DFT results

## Al$_3$BAs$_2$P$_2$ (Cm)
rev-vdW-DF2 results
ΔE$_f$: -0.4 eV/atom

## Sc$_2$AsPO$_8$ (Amm2)
GGA-PBEsol results
ΔE$_f$: -2.6 eV/atom